DFT results

1. tetragonal CoPt9Pd2 [No. 123], Ru_Co, 1-in-4 replacement: vdW-DF2 (remark: not the ground state) average DOS within approximately ±0.4 eV of the Fermi level 1.450 states/eV per atom, spin polarization near the Fermi level -8.73 %, largest atomic spin magnetic moment 1.954 μ_B